Computed values

DFT-r2SCAN run on monoclinic strontium dialuminate (SrAl4O7) (space group No. 15), point defect Mo(Sr), 1 in 4 finished: net magnetic moment of the simulation cell (spin only) = 4 Bohr magnetons, largest atomic spin magnetic moment = 2.610 Bohr magnetons
DFT-PBEsol run on monoclinic KCl2 (space group No. 12), (001) slab, 8.8 Å film finished: surface energy = 0.17 J/m2
DFT-HSE06 run on monoclinic Nb3WV2C6 (space group No. 6), point defect Ta(Nb) (site 3 of 3), 1 in 6 finished: density of states within about 0.4 eV of the Fermi energy = 0.291 states/eV per atom
DFT-HSE06 run on YB (space group Cmcm) finished: density of states within about 0.2 eV of the Fermi energy = 0.491 states/eV per atom, average vF = 5.080 10⁵ m/s
HSEsol run on trigonal WMoCrC3 (space group No. 156), (11-20) slab, 5.7 Å film finished: work function Φ = 4.54 eV
DFT-PBEsol run on cubic Nb6AlGa (space group No. 200), neutral point defect Va(Nb), 32-atom cell, from the pure elements finished: formation enthalpy = 2.13 eV
vdW-DF2 run on rhombohedral LaPdGaAl (space group No. 160), point defect Cd(Ga), 1 in 8 (remark: doubtful: it includes the strain energy of another functional's geometry) finished: substitution energy E_sub = 0.77 eV
DFT-HSE06 run on CoNi4Ag3 (space group Cmmm) (remark: doubtful: the cells may be in different spin or electronic states, so their differences needn't come from the stated change) finished: density of states within about 0.4 eV of the Fermi energy = 0.303 states/eV per atom, electron spin polarization in an energy window around EF = -21.74 %
SOGGA run on tetragonal PtNi3 (space group No. 139) finished: density of states within about 0.2 eV of the Fermi energy = 1.561 states/eV per atom, electron spin polarization in an energy window around EF = -69.78 %, largest atomic spin magnetic moment = 0.730 Bohr magnetons
DFT-PBEsol run on monoclinic Sn2SiGe2 (space group No. 8), point defect P(Ge) (next to 1 Ge, 1 Si and 2 Sn), 6.25% P finished: density of states within about 0.4 eV of the Fermi energy = 0.172 states/eV per atom
DFT-PBEsol run on Ba2MgF6 (space group P-3m1), (10-10) surface, 14.9 Å film finished: surface energy = 0.62 J/m2
DFT (LDA) run on monoclinic Ba2Sr6Ca (space group No. 12) finished: density of states within about 0.2 eV of the Fermi energy = 1.332 states/eV per atom